Simulation summary

With LDA, we obtain for Pd2Si3 in P63/mmc, #194 (+2.4% [0001] uniaxial strain, lateral dimensions fixed) an average DOS within approximately ±0.2 eV of the Fermi level of 0.293 states/eV per atom, a strain energy per atom of 7.460 meV per atom and a stress along the uniaxial loading direction (positive for tension) of 6.381 GPa.

With HSE06, we obtain for AlGa3N2Sb2 in Cm, #8 (remark: doubtful) an average DOS within approximately ±0.2 eV of the Fermi level of 0.090 states/eV per atom.

With HSE06, we obtain for Sn2Ge3C in P3m1, #156 (ε_biax = +2.4% in the (10-10) plane) an average DOS within approximately ±0.2 eV of the Fermi level of 0.103 states/eV per atom, a strain energy per atom of 12.89 meV per atom and a mean biaxial stress (tension positive) of 3.561 GPa.

Calculations on Bi2Ga2In3 in C2/m, #12 with r²SCAN (remark: doubtful: it relaxed to a cell whose proportions differ from the given one's by over 8%) yield an average DOS within approximately ±0.2 eV of the Fermi level of 0.404 states/eV per atom.

Calculations on CuAg2GeS4 in I-4, #82 (constrained to the Ag2CuSiS4 lattice) with HSE06 yield an average DOS within approximately ±0.2 eV of the Fermi level of 0.619 states/eV per atom.

Calculations on Fe2CrI6 in C2/m, #12 with BEEF-vdW yield an average DOS within approximately ±0.2 eV of the Fermi level of 0.426 states/eV per atom, a spin polarization near the Fermi level of 39.39 % and a largest atomic spin magnetic moment of 3.541 μB.

With r²SCAN, we obtain for IrYP2 in I-4m2, #119 (constrained to the YNiP2 lattice) an average DOS within approximately ±0.2 eV of the Fermi level of 0.440 states/eV per atom and a mean Fermi velocity ⟨vF⟩ of 4.846 10⁵ m/s.

Calculations on Tl2AsBi in I-42d, #122 with r²SCAN yield an average DOS within approximately ±0.2 eV of the Fermi level of 0.129 states/eV per atom.

Calculations on W2C in R-3m with HSE06 yield an average DOS within approximately ±0.2 eV of the Fermi level of 0.338 states/eV per atom and a mean Fermi velocity ⟨vF⟩ of 7.828 10⁵ m/s.

Calculations on AlB2-type yttrium disilicide with PBEsol+SOC yield an average DOS within approximately ±0.2 eV of the Fermi level of 0.619 states/eV per atom.

With r²SCAN, we obtain for GdCuMnGe2 in I-4m2 (-3.6% biaxial strain in the (100) plane) an average DOS within approximately ±0.2 eV of the Fermi level of 0.403 states/eV per atom, a spin polarization near the Fermi level of -36.70 %, a largest atomic spin magnetic moment of 7.188 μB, a strain energy per atom of 31.52 meV per atom and a mean biaxial stress (tension positive) of -8.330 GPa.

With r2SCAN+D3(BJ), we obtain for 1T-zirconium ditelluride (+4.5% [1-100] uniaxial strain, lateral dimensions fixed) an average DOS within approximately ±0.2 eV of the Fermi level of 0.168 states/eV per atom, a mean Fermi velocity ⟨vF⟩ of 3.263 10⁵ m/s, a strain energy per atom of 13.84 meV per atom and a stress along the uniaxial loading direction (positive for tension) of 3.154 GPa.